Compound  Symmetry  Case  Functional  Remark  Result
As2 O3  C2, monoclinic  Pb atom occupying an As lattice site (PbAs), 1/12 substitution  rVV10  -  energy of substitution 1.38 eV
As1 Cd12 S4 Se11 Zn4  P3m1, trigonal  -  DFT-PBEsol  doubtful: the moment doesn't fit the electron count, so bands are partly filled on this k-mesh  highest spin moment of any atom 0.159 μ_B
(110)-oriented Pt1 Rh2 V3 surface  P4/mmm, tetragonal  thickness t = 7.6 Å  optB88-vdW  -  electronic density of states near the Fermi level (within about 0.2 eV) 1.294 states/eV per atom
Sc3Ge4  Cmcm  neutral Ge interstitial, 42-atom cell  HISS  -  electronic density of states near the Fermi level (within about 0.4 eV) 0.267 states/eV per atom
Cu1 In4 Mn1 Se8  R3m, rhombohedral  neutral In interstitial (In_i), 28 atoms per supercell  DFT-HSE06  -  total magnetization of the cell 9.527 μ_B; highest spin moment of any atom 4.473 μ_B
MoVS3Se  -  sheet  MGGAC  doubtful  electron work function 6.30 eV
NiAs-type AlAs  P63/mmc  Bi substituting for Al, 1 in 18  DFT-PBEsol  -  energy of substitution 1.65 eV
In1 P1 S1 Zn1  R3m, rhombohedral  -  r2SCAN50  -  theoretical largest energy gap near the Fermi level 3.984 eV; theoretical highest occupied to lowest unoccupied eigenvalue gap 3.984 eV
Mg1 Y2  P4/mmm, tetragonal  La atom occupying an Y lattice site (LaY) (13-fold site), 1/16 substitution  WC  -  electronic density of states near the Fermi level (within about 0.4 eV) 1.272 states/eV per atom
Al1 Nb2 Zr1  P4/mmm, tetragonal  -  DFT-PBEsol  -  electronic density of states near the Fermi level (within about 0.4 eV) 0.944 states/eV per atom
Ag1 In3 Rh2 Y3  P-62m, hexagonal  -  DFT-PBEsol  -  heat of formation -0.67 eV atom⁻¹
Fe2CuCo2Pt4  C2/m  -  MACE-MPA-0 (machine-learned potential)  -  Hill-averaged shear modulus GH 74.57 GPa; modulus of elasticity (Hill average) 198.8 GPa; highest zone-center phonon frequency of the computed cell 205.5 cm⁻¹; mixing enthalpy with respect to C2/m Fe3Co2Pt4 and C2/m Cu3Co2Pt4 12.98 meV atom⁻¹; Poisson's ratio (Voigt–Reuss–Hill average) 0.333; longitudinal sound speed in the polycrystalline material 4.530 km s⁻¹
Hf3 N4  R-3m, rhombohedral  -  DFT-r2SCAN  -  heat of formation -1.80 eV atom⁻¹
Ba1 Pt3  C2/m, monoclinic  Hf atom occupying a Ba lattice site (HfBa) (20-fold site), 1/9 substitution  DFT-PBEsol  -  electronic density of states near the Fermi level (within about 0.4 eV) 0.593 states/eV per atom
AlOCl  Pca21  sheet, 1 layer  rMS-RPBEl  -  theoretical minimum vertical band gap 5.062 eV
(0001)-oriented rhombohedral EuOF surface  -  thickness t = 6.4 Å  DFT-r2SCAN  -  theoretical energy band gap 0.38 eV
Cu2InBS4  I-4  -  PBE0  -  theoretical largest energy gap near the Fermi level 3.204 eV; theoretical highest occupied to lowest unoccupied eigenvalue gap 3.204 eV
In3 Sn1  Pm-3m, cubic  -  PET-OMat-S (machine-learned potential)  -  heat of formation 0.00 eV atom⁻¹
Cu3 Sn1  P6_3/mmc, hexagonal  Mn atom occupying a Cu lattice site (MnCu), 16.7% Mn-doped  DFT-r2SCAN  -  electronic density of states near the Fermi level (within about 0.4 eV) 0.309 states/eV per atom; spin polarisation in the vicinity of the Fermi level -18.08 %; total magnetization of the cell 4.107 μ_B; highest spin moment of any atom 3.954 μ_B
(110)-oriented Au4 Ni1 Y5 surface  P4/mmm, tetragonal  thickness t = 9.9 Å  DFT-r2SCAN  -  surface energy 1.05 J/m2
Cd1 Cs1 K1 O4 Pb1  P2/m, monoclinic  -  DFT-r2SCAN  -  compression modulus 79 GPa
NaMnCl3  R-3  (0001) surface, 12.3 Å film  DFT (LDA)  -  net magnetic moment μ 1.00 μB per atom
HfVO4  P21/c  (001) surface, 9.7 Å film  DFT-HSE06  -  theoretical energy band gap 2.28 eV
Ge1 Si2 Ta3 Ti3  P-62m, hexagonal  -  vdW-DF2  -  electronic density of states near the Fermi level (within about 0.4 eV) 0.826 states/eV per atom